DFT results

Task: estimate the MACE-MPA-0 (machine-learned potential) result for ThAl3 in P6_3/mmc.
Answer: elastic stiffness c44 61.89 GPa, maximum zone-centre vibrational frequency of the computational cell 313.7 1/cm, Hill-averaged Poisson ratio 0.312, longitudinal wave velocity of the polycrystalline aggregate 5.003 km s⁻¹, isotropic aggregate VS 2.617 km s⁻¹ and Debye characteristic temperature from elastic data 315.9 K